DFT results

Compound & Symmetry & Method & ΔH_f [eV per atom] & observed \\
\hline
tetragonal zirconium oxysulfide & P4/nmm, No. 129 & r²SCAN & -2.77 & - \\
KAg7B24O40 & P1, No. 1 & r2SCANh & -2.25 & - \\
CaGeO3 perovskite & Pnma & r²SCAN & -2.47 & CaGeO3 (triclinic, P-1): formation enthalpy = -1285.3 kJ/mol (298 K) \\
Li2MgZrO4 & I-4m2, No. 119 & r2SCAN+rVV10 & -2.99 & - \\
HgGa4Sb4Te & R3m & r2SCAN+rVV10 & -0.19 & - \\
lithium strontium orthosilicate & P3121, No. 152 & r²SCAN & -2.90 & - \\
Sr2IrSi & Pnma & r²SCAN & -0.57 & - \\
Ba3Ag4As4 & Immm, No. 71 & r²SCAN & -0.75 & - \\
eta6-Cu5Sn4 & - & r2SCAN+rVV10 & 0.00 & - \\
SrAl2Sb2O7 & R32, No. 155 & r²SCAN & -2.54 & - \\
AgIn & Pm-3m, No. 221 & r²SCAN & 0.05 & - \\
ZnAl2GeN4 & Pmn21, No. 31 & r²SCAN & -0.99 & - \\
LuCuO2 & R-3m, No. 166 & r2SCAN+rVV10 & -2.60 & - \\
lead hafnate & Amm2, No. 38 & r2SCAN+rVV10 & -2.81 & - \\
Ni6Sn2B & Fm-3m, No. 225 & r2SCAN+rVV10 & -0.21 & - \\
KTiTaO5 & Pnma & PBEsol & -2.86 & - \\